Compound; Case; Theory; Remark; Segregation energy, E_seg = E(segregated) − E(most stable site in bulk Mo) [eV]
interstitial C solute atom at the Σ27 asymmetric grain boundary of bcc Mo, (1 -4 1)/(-11 -4 5), 35.4°; site ranked 36 of 67 from the most stable by a learned potential, 0.79 solute atoms per nm²; GGA-PBEsol; not checked against measurements; -1.03